clean TiN(100), reaction H2 → H* + H* (on the surface's metal atoms), 1.16 nm² cell, gas at 10 Pa by transition-state theory on rev-vdW-DF2//r2SCAN+rVV10 (remark: r2SCAN+rVV10 missed its lab check on barriers) => Arrhenius activation energy of the reaction from the adsorbed state (250 °C) 1.15 eV, log10 of the rate constant of the reaction from the adsorbed state in s⁻¹ (250 °C) 1.1, log10 of the reverse rate constant in s⁻¹ (250 °C) 8.6, log10 of the reaction probability per collision (250 °C) -12.8
AlN(0001), with NH2 on three in four of the top Al atoms and NH3 on the rest, carrying the product of Mo(CO)6 → Mo(CO)5* + CO, reaction Mo(CO)5* + H2 → Mo(CO)5(H2) (which leaves the surface), 1.00 nm² cell, gas at 10 Pa by transition-state theory on HSE06-D3(BJ)//r2SCAN+rVV10 (remark: not checked against measurements; the polar slab has an unscreened field) => Arrhenius activation energy of the reaction from the adsorbed state (250 °C) 0.96 eV, log10 of the rate constant of the reaction from the adsorbed state in s⁻¹ (250 °C) 2.1, log10 of the reverse rate constant in s⁻¹ (250 °C) 8.4, log10 of the reaction probability per collision (250 °C) -9.8